Q: What does r2SCAN+rVV10 give for tricarbonyl(trimethylenemethane)ruthenium adsorbed on a full inhibitor layer of (dimethylamino)dimethyl(octyl)silane (bound by SiMe2(nOct)(NMe2) → SiC12H28N* + ½ H2; 1.3 per nm²), less one molecule per cell, on clean (111) facet of Cu (cell footprint 1.48 nm²)?
A: The shortest distance from the molecule's C to the surface's Cu is 2.11 Å, the vertical position of the precursor's Ru atom relative to the topmost non-hydrogen atom of the unperturbed layer, positive above is -2.3 Å and the total Bader charge of the adsorbed molecule is -0.76 e.